Computed values

Calculations on Sc2BaP2 (P-3m1, No. 164) with r²SCAN+rVV10 yield an electrons per atom (filled shells, Ba 5p) of 6.0, a band centre from the Fermi level (filled shells, Ba 5p) of -13.99 eV, an electrons per atom (filled shells, Sc 3d) of 1.8, a band centre from the Fermi level (filled shells, Sc 3d) of -2.16 eV, an electrons per atom (filled shells, P 3p) of 4.4 and a band centre from the Fermi level (filled shells, P 3p) of -3.10 eV.
Calculations on Ba6Sb3O2 (I4/mmm, No. 139) with r²SCAN+rVV10 yield an electrons per atom (filled shells, Ba 5p) of 5.9, a band centre from the Fermi level (filled shells, Ba 5p) of -12.68 eV, an electrons per atom (filled shells, Sb 5s) of 1.8, a band centre from the Fermi level (filled shells, Sb 5s) of -7.53 eV, an electrons per atom (filled shells, Sb 5p) of 4.7 and a band centre from the Fermi level (filled shells, Sb 5p) of -0.61 eV.
With r2SCAN, we obtain for Al6GaTi2 (C2/m, No. 12) an electrons per atom (filled shells, Ti 3d) of 3.1, a band centre from the Fermi level (filled shells, Ti 3d) of -1.60 eV, an electrons per atom (filled shells, Ga 4s) of 1.1, a band centre from the Fermi level (filled shells, Ga 4s) of -6.45 eV, an electrons per atom (filled shells, Ga 4p) of 2.2 and a band centre from the Fermi level (filled shells, Ga 4p) of -3.81 eV.
Calculations on Y3Ir3Al (Cmcm) with r2SCAN yield an electrons per atom (filled shells, Y 4d) of 2.0, a band centre from the Fermi level (filled shells, Y 4d) of -2.63 eV, an electrons per atom (filled shells, Ir 5d) of 8.1, a band centre from the Fermi level (filled shells, Ir 5d) of -2.79 eV, an electrons per atom (filled shells, Al 3p) of 2.1 and a band centre from the Fermi level (filled shells, Al 3p) of -3.45 eV.
Calculations on Cr3VTe8 (P-1) with r²SCAN+rVV10 yield an electrons per atom (filled shells, Te 5p) of 4.3 and a band centre from the Fermi level (filled shells, Te 5p) of -2.55 eV.
Calculations on Co2Fe8Ge (C2/m, No. 12) with r2SCAN yield an electrons per atom (filled shells, Fe 3d) of 6.8, a band centre from the Fermi level (filled shells, Fe 3d) of -2.66 eV, an electrons per atom (filled shells, Co 3d) of 7.7, a band centre from the Fermi level (filled shells, Co 3d) of -2.89 eV, an electrons per atom (filled shells, Ge 4s) of 1.5 and a band centre from the Fermi level (filled shells, Ge 4s) of -9.78 eV.
With r2SCAN, we obtain for ZrPtBa2O6 (Fm-3m, No. 225) an electrons per atom (filled shells, O 2p) of 5.1 and a band centre from the valence band top (filled shells, O 2p) of -2.88 eV.
Calculations on Mo5WTa6 (Immm, No. 71) with r2SCAN yield an electrons per atom (filled shells, Ta 5d) of 3.9, a band centre from the Fermi level (filled shells, Ta 5d) of -2.06 eV, an electrons per atom (filled shells, W 5d) of 5.0, a band centre from the Fermi level (filled shells, W 5d) of -2.02 eV, an electrons per atom (filled shells, Mo 4d) of 5.3 and a band centre from the Fermi level (filled shells, Mo 4d) of -1.97 eV.